PBE+D4 predicts that LiPF6 in R-3 (+3% biaxial strain in the (0001) plane) has an effective mass of electrons of 0.86 m_e.